Calculated properties

alpha-Dy by optB88-vdW => lattice constant a 3.569 Å, c-axis lattice parameter 5.575 Å; vs lab value: a = 3.59, c = 5.648 Å (hcp, 298 K)
Cs₃Nb₂AsSe₁₁ (space group Cc) by BEEF-vdW => lattice constant a 15.757 Å, cell length b 14.415 Å, c-axis lattice parameter 10.549 Å, β angle 96.76 °